First-principles data

Within transition-state theory on optB88-vdW//r2SCAN+rVV10, the reaction Ru(tmm)(CO)3 → Ru(CO)3* + tmm* (Ru(tmm)(CO)3 = tricarbonyl(trimethylenemethane)ruthenium) on bare C54-TiSi2(001) (1.57 nm² cell, gas at 10 Pa) (remark: r2SCAN+rVV10 missed its lab check on sticking probabilities; from a constrained structure, not a true saddle; the slab has a lower form; with estimated vibrations) is found to have an Arrhenius activation energy referenced to the adsorbed state at 250 °C of 0.31 eV, a log10(k/s⁻¹) from the adsorbed state at 250 °C of 11.7, a decadic logarithm of the reverse reaction rate constant, k in s⁻¹, at 250 °C of -1.4 and a decadic logarithm of the reaction probability per incident molecule at 250 °C of 0.0.

A Ga atom (neighbours O at 1.81, 1.82 and 1.84 Å; nearest metal Ga at 2.74 Å; 2.36 Å from the defect) with the most spin in its sphere at an O vacancy (charge +1; the missing O was bonded to 3 Ga; nearest metals Ga at 1.8 Å, Ga at 2.2 Å, Ga at 2.4 Å, Ga at 3.4 Å and Ga at 3.5 Å) in amorphous In-Ga-O with In:Ga = 1:5 was studied in r2SCAN meta-GGA (remark: a learned potential made the glass; this form is never the stable one in HSE06), where its s-like net spin within the atom's PAW radius equals 0.059 electrons, its np↑ − np↓ within the atomic PAW sphere equals 0.102 electrons and its atomic d spin population ρd within the PAW radius equals 0.012 electrons.

Within GGA-PBEsol, a Co-vacancy complex (Co_Ru–V_Ru) in hcp ruthenium metal in P6_3/mmc (at the lowest point of the migration energy curve) is found to have a m_loc (solute) of 0.0 μ_B and a total magnetization change on defect formation of 0.0 μ_B.

Within r2SCAN+rVV10 on rev-vdW-DF2 geometries, an ordered monolayer of the aminosilane C10H17NSi (O-H* + R-SiMe2(NMe2) → O-SiMe2R* + HNMe2, R = phenyl) on hydroxylated α-Al2O3(0001) (15.3 bridging OH/nm²) (surface density 2.04 molecules per nm², 2 in each cell) (remark: this kind of calculation missed its lab check; such changes were mostly too negative) is found to have a WF shift vs. uncoated substrate (flat-band vacuum-level step) of 0.40 eV.

Within PBE0-D3(BJ)//ωB97X-D3(BJ), the reactant complex of the gas-phase silylation Cu(Me-amd) + Si2H6 → Cu(SiH3) + SiH3N(C(CH3)(NCH3))(CH3) (singlet; Me-amd: N,N'-dimethylacetamidinate) (remark: not checked against measurements) is found to have a 298 K enthalpy referenced to the isolated reactants of -111.9 kJ/mol.

Within r2SCAN-D4/SMD//B3LYP-D4, the aqueous wet-etch step in which water breaks the Si-F bond of the post-halogen-etch silicon model cluster SiH(SiH3)2-F (microsolvated by 3 additional waters, in pure water, associative channel) (remark: this method missed its lab check; in ωB97M-V/SMD it lies below a neighboring minimum, so is no barrier from that side) is found to have a ΔG‡(TS1) relative to separated reactants (Si–O formation + 2 H transfers, 25 °C) of 51.8 kJ/mol and a ΔG(TS2, Si–F cleavage + 2 H transfers) vs. separated reactants at 25 °C of 56.7 kJ/mol.

The reaction O-H* + MoO2Cl2 → O-MoO2Cl* + HCl (first ligand exchange) on hydroxylated hexagonal La2O3(0001), with 10.0 OH per nm² (1.20 nm² cell) was studied in HSE06-D3(BJ)//r2SCAN+rVV10 (remark: r2SCAN+rVV10 missed its lab check on barriers; a higher saddle may lie on the way; a lower path may exist; the saddle covers only a later part of the step; the saddle may be that of another motion), where its Ea (relative to the path's starting point) equals 1.49 eV, its apparent barrier referenced to separated reactants equals -1.98 eV, its reverse barrier relative to an intermediate state equals 0.03 eV and its overall activation energy, largest rise from any state to a later one, with desorption included equals 1.83 eV.

aqueous-phase C6H8O7 (singlet, protonated at alcohol O and carboxyl O ×3; ligand, in any protonation state: citrate) was studied in ωB97M-V/SMD//B3LYP-D4 with no outer waters, where its net atomic charge of the most negative donor atom from IAO population analysis equals -0.63 e and its charge of the most positive hydrogen atom in the intrinsic atomic orbital basis equals 0.437 e.